Computed values

Within GGA-PBEsol, cubic Ti₄BN₃ (Pm-3m) (remark: without LO-TO splitting) is found to have a maximum zone-center phonon frequency (no LO-TO splitting) of 672 cm⁻¹.
Within r²SCAN, monoclinic Ag₂Au₂SnPbO₄ (C2) (remark: without LO-TO splitting) is found to have a maximum zone-center phonon frequency (no LO-TO splitting) of 553 cm⁻¹.
tetragonal Ta₈NiSi₃ (P422) was studied in r²SCAN (remark: without LO-TO splitting), where its maximum zone-center phonon frequency (no LO-TO splitting) equals 447 cm⁻¹.
monoclinic Cd₃HgSTe₃ (Pm) (at 1.5 GPa) was studied in PET-OMat-S (machine-learned potential) (remark: without LO-TO splitting), where its maximum zone-center phonon frequency (no LO-TO splitting) equals 241 cm⁻¹.
Within HSE, L1₁-ordered PtCu (at 9 GPa) (remark: without LO-TO splitting) is found to have a maximum zone-center phonon frequency (no LO-TO splitting) of 252 cm⁻¹.
LiRhIn2 (Fm-3m) was studied in HSE (remark: without LO-TO splitting), where its maximum zone-center phonon frequency (no LO-TO splitting) equals 345 cm⁻¹.
wurtzite beryllium monosulfide (at 1.5 GPa) was studied in GGA-PBEsol (remark: without LO-TO splitting), where its maximum zone-center phonon frequency (no LO-TO splitting) equals 622 cm⁻¹.
hexagonal KCdSb (P6₃/mmc) was studied in GGA-PBEsol (remark: without LO-TO splitting), where its maximum zone-center phonon frequency (no LO-TO splitting) equals 170 cm⁻¹.
Within GGA-PBEsol, rhombohedral BeHgS₂ (R3m) (remark: without LO-TO splitting) is found to have a maximum zone-center phonon frequency (no LO-TO splitting) of 588 cm⁻¹.
Within PET-OMat-S (machine-learned potential), tetragonal AgCoB (P4/nmm) (remark: without LO-TO splitting) is found to have a maximum zone-center phonon frequency (no LO-TO splitting) of 550 cm⁻¹.
Within GGA-PBEsol, monoclinic Cd₂MgSeTe₂ (Cm) (remark: without LO-TO splitting) is found to have a maximum zone-center phonon frequency (no LO-TO splitting) of 276 cm⁻¹.
cubic LaCu₄In (F-43m) was studied in SevenNet-0 (machine-learned potential) (remark: without LO-TO splitting), where its maximum zone-center phonon frequency (no LO-TO splitting) equals 221 cm⁻¹.
Within PET-OMat-S (machine-learned potential), cubic perovskite BaFeO₃ (at 1.5 GPa) (remark: without LO-TO splitting) is found to have a maximum zone-center phonon frequency (no LO-TO splitting) of 434 cm⁻¹.
Within r²SCAN, FeCu2Al4 (I4/mmm) (remark: without LO-TO splitting) is found to have a maximum zone-center phonon frequency (no LO-TO splitting) of 388 cm⁻¹.
Within rVV10, trigonal Hf₂ZrSe₄Te₂ (P3m1) (at 2 GPa) (remark: without LO-TO splitting) is found to have a maximum zone-center phonon frequency (no LO-TO splitting) of 241 cm⁻¹.
orthorhombic Hf₂TaN₃ (Immm) was studied in GGA-PBEsol (remark: without LO-TO splitting), where its maximum zone-center phonon frequency (no LO-TO splitting) equals 566 cm⁻¹.